DFT results

| Compound | Space group | Case | experiment | Method | Remark | Result |
|---|---|---|---|---|---|---|
| YAlSi(010) surface | Cmcm | Y termination above Si | - | DFT-r2SCAN | - | work function 2.34 eV |
| BiTeS(10-1) surface | C2/m | half a plane of S termination above Bi | - | r2SCAN+rVV10 | - | outer atoms move out from slab middle (S) -0.15 Å |
| TiO2-II | Pbcn | Ti vacancy (VTi) | - | r2SCAN with HSE06 band edges | - | unpaired electrons (charge +2) 0.00; unpaired electrons (charge +1) 1; unpaired electrons (charge -4) 0.00 |
| ordered Sn0.5Ge0.5O2(100) surface | Cmmm | O termination above SnGeO2 | - | DFT-r2SCAN | - | outer atoms move out from slab middle (O) 0.06 Å |
| Cd2SeS | P3m1 | Nd on Cd's site, site 1a at 0 0 0, in the growth that favours it most | - | r2SCAN+rVV10 with HSE06 band edges | - | formation energy with Fermi level in mid gap 0.43 eV |
| CaIn2S4 | Cccm | Ni on the In site (NiIn) | - | r2SCAN with HSE06 band edges | - | zero phonon line (electron capture at charge 0) 2.02 eV; relaxation energy (electron capture at charge 0) 0.49 eV; mean phonon energy (electron capture at charge 0) 30 meV; lower bound on the Huang Rhys factor (electron capture at charge 0) 16.7; classical barrier to nonradiative capture (electron capture at charge 0) 1.18 eV; emission peak if radiative (electron capture at charge 0) 1.53 eV |
| Pt7Zn12(110) surface | Pbam | Zn termination above Pt, half a plane of Zn, Pt, Zn, Pt, Zn, half a plane of Zn, PtZn2 and Zn | - | DFT-r2SCAN | - | surface energy 1.26 J/m2 |
| Ti6Si2B | P-62m | dilute Cr dopant | - | DFT-r2SCAN | it replaces Ti | heat of solution at saturation 0.47 eV; change of volume -4.7 Å³ per solute atom; solute moment 2.1 μB |
| SrGa2(0001) surface | P6/mmm | half a plane of Sr termination above 2 Ga | - | DFT-r2SCAN | - | surface energy 1.01 J/m2 |
| HfFe2Si2 | Pbcm | - | - | DFT-r2SCAN | - | magnetic moment 0.00 μB/atom |
| ordered Ga0.5Al0.5P(112) surface | P-4m2 | GaAlP2 termination above GaAlP2 | - | DFT-r2SCAN | - | outer atoms move out from slab middle (P) 0.18 Å; outer atoms move out from slab middle (Ga) -0.43 Å; outer atoms move out from slab middle (Al) -0.43 Å |
| Na5Nd4Si4O16F | I-4 | antisite F on the O sublattice (FO), Wyckoff site 8g, x = 0.2, y = 0.77, z = 0.05 | - | r2SCAN with HSE06 band edges | - | zero phonon line (hole capture at charge -1) 4.92 eV; relaxation energy (hole capture at charge -1) 1.49 eV; mean phonon energy (hole capture at charge -1) 73 meV; lower bound on the Huang Rhys factor (hole capture at charge -1) 20.3; classical barrier to nonradiative capture (hole capture at charge -1) 1.98 eV; emission peak if radiative (hole capture at charge -1) 3.43 eV |
| monoclinic Y2O3 | C2/m | - | Y2O3 (Ia-3): formation enthalpy = -1907 kJ/mol (298 K) | DFT-r2SCAN | - | formation energy -3.84 eV/atom |
| 2H-YCuO2 | - | native Cu interstitial (Cu_i) | - | r2SCAN with HSE06 band edges | further charges may be stable | unpaired electrons (charge +1) 0.00; unpaired electrons (charge 0) 1 |
| C5H5AgN2O2 | P21/c | - | - | DFT-HSE06 | - | calculated layer band gap 4.87 eV |
| Cr3Rh | Pm-3n | (111) surface, ending in half a plane of Cr over Rh | - | DFT-r2SCAN | - | work function 4.06 eV |
| TbErAg2Se4 | Cmm2 | Sr on Ag's site | - | r2SCAN with HSE06 band edges | 4f levels left out | transition level above valence band (+1/0) 1.80 eV; transition level below conduction band (+1/0) 0.02 eV |
| AgGaGeSe4 | I-4 | (110) surface, ending in half a plane of Se over AgGaSe2, from the bulk band edges | - | r2SCAN+rVV10 | - | ionization potential 6.59 eV |
| BaGa2O(BO3)2(01-12) surface | R32 | O (out of OB) termination above B (out of OB) and O | - | DFT-r2SCAN | - | outer atoms move out from slab middle (O) 0.09 Å |
| La2AgF8(010) surface | C2/m | F termination above La, from the bulk band edges | - | DFT-r2SCAN | - | electron affinity 5.81 eV |
| Gd3BiO7(102) surface | P-1 | 3 O termination above 3 O and O, from the bulk band edges | - | DFT-HSE06 | - | ionization potential 7.24 eV |
| Aurivillius-phase BaBi2Nb2O9(110) surface | - | half a plane of O termination above BaBi2Nb2O3 | - | DFT-r2SCAN | - | tensile surface stress averaged over directions -1.7 N/m |
| InIBr4 | C2/c | - | - | r2SCAN+rVV10 | - | formation energy -0.64 eV/atom |
| monoclinic HfO2 | P21/c | Ti–Lu complex (TiHf–LuHf) | - | DFT-HSE06 | - | transition level above valence band (-1/-2) 4.05 eV; transition level below conduction band (-1/-2) 1.63 eV; transition level above valence band (-2/-3) 5.53 eV; transition level below conduction band (-2/-3) 0.15 eV |